Simulation summary

We ran r²SCAN+rVV10 on the band of the O-H stretch of weakly hydrogen-bonded OH bonded to Si (4 modes per cell) at the reacting site before the step O-MoOCl3* + H → O-MoOCl2* + HCl (earlier: MoOCl4 binds at O-H and loses Cl as HCl) on α-cristobalite SiO$_2$(101) surface with 4.9 single silanol groups per nm² (simulation cell of 1.6 nm²) (remark: such values missed their lab check in r2SCAN+rVV10; rough for a hydrogen-bonded group) and found that its anharmonic wavenumber (Morse estimate) is 3564 cm-1. We ran r²SCAN+rVV10 on the band of the O-H stretch of hydrogen-bonded OH bonded to In and Zn (one mode per cell) at the reacting site before the step O-H* + AlMe3 → O-AlMe2* + CH4 on amorphous InGaZnO$_4$ surface with 6.9 OH groups per nm² (simulation cell of 1.2 nm²) (remark: such values missed their lab check in r2SCAN+rVV10; one small patch, and a learned potential made the glass; rough for a hydrogen-bonded group) and found that its anharmonic wavenumber (Morse estimate) is 3484 cm-1. When the band of the O-H stretch of hydrogen-bonded OH bonded to Hf (one mode per cell) at the reacting site before the step O-H* + MoO2Cl2 → O-MoO2Cl* + HCl on amorphous HfO$_2$ surface with 6.7 OH groups per nm² (simulation cell of 1.2 nm²) is calculated with r²SCAN+rVV10 (remark: such values missed their lab check in r2SCAN+rVV10; one small patch, and a learned potential made the glass; rough for a hydrogen-bonded group), the anharmonic wavenumber (Morse estimate) is 3440 cm-1.